| Compound | Symmetry | Case | Method | Smallest ħω of the three localized B modes in a rigid host lattice [meV] | ħω_2 of B in the frozen host (ω_1 ≤ ω_2 ≤ ω_3) [meV] | Highest of the three localised-mode energies of boron (frozen host) [meV] |
|---|---|---|---|---|---|---|
| cubic elemental iron | #229 | vacancy-trapped boron, ferromagnetic, B next to 14 Fe | RPBE | 22 | 22 | 22 |